DFT results

gaseous SnH2Et2, name: diethyldihydridotin
functional: binary-encounter-Bethe (BEB) theory on Hartree-Fock orbitals with an ωB97M-V threshold
remark: not checked against measurements
electron-impact ionization rate coefficient (Maxwellian electrons, kT = 2 eV): 3.9e-16 m³/s
electron-impact ionization rate coefficient (Maxwellian electrons, kT = 3 eV): 3.2e-15 m³/s
electron-impact ionization rate coefficient (Maxwellian electrons, kT = 5 eV): 2.1e-14 m³/s
electron-impact ionization rate coefficient (Maxwellian electrons, kT = 10 eV): 1.1e-13 m³/s